- Si vacancy near the interface of SiO2 on the (0001) and (000-1) faces of 4H-SiC, 4H-SiC(000-1)/SiO2, C face, interface 2, 3.8 Å inside the SiC, site coordination 4 C: HISS (remark: one site in one model; one charge is only metastable; the same calculation in HSE06 missed its lab check) transition level above valence band of 4H-SiC (-3/-4) 3.94 eV